Computed values

With SG4, we obtain for Ti3W2Rh [P4/mmm, tetragonal] a density of states within about 0.4 eV of the Fermi level of 0.957 states/eV per atom.
Calculations on Mn5FeCo6 [Cmmm, orthorhombic] with r²SCAN+rVV10 yield a density of states within about 0.4 eV of the Fermi level of 0.730 states/eV per atom, a spin polarisation near the Fermi level of 60.85 % and a largest spin moment on one atom of 3.119 μB.